Simulation summary

Q: What does DD-r2SCAN + one-dimensional multiphonon theory with HSE06 coupling give for substitutional Hg on the Ga site (Hg_Ga) in indium gallium zinc oxide (InGaZnO4) (P2/m) (cation-ordered cell, M = 0 μB at charge +1, M = 1 μB at charge 0) (remark: a lower electronic state was found; such values missed their lab check badly, and real capture can be far faster)?
A: The direct multiphonon hole capture cross-section at room temperature, charge state 0 is 1.2e-16 cm².

Q: What does DD-r2SCAN + one-dimensional multiphonon theory with HSE06 coupling give for a N interstitial (N_i) in 4H-carborundum (P63mc) (total magnetization (μB): 0 for q = +1, 1 for q = 0) (remark: depends on where the coupling is taken; such values missed their lab check badly, and real capture can be far faster)?
A: The direct multiphonon hole capture cross-section at room temperature, charge state 0 is 1.1e-16 cm².